Computed values

crystal	case	method	remark	Franck–Condon (vertical) charge transition level, -1 → -2, above the Si₀.₅Ge₀.₅ valence band edge [eV]	Franck–Condon (vertical) charge transition level, -2 → -1, above the Si₀.₅Ge₀.₅ valence band edge [eV]	1D configuration coordinate offset ΔQ, charge states -1/-2 [amu^½ Å]
vacant Si site near the interface between a pseudomorphic Si₀.₅Ge₀.₅ layer and its Si(001) substrate	0.7 Å into the Si from interface 1, at a site bonded to 1 Ge + 3 Si	hybrid DFT (HSE06)	one site in one model; the defect moves or rebonds away from this site; this method missed its lab check	0.66	0.29	4.1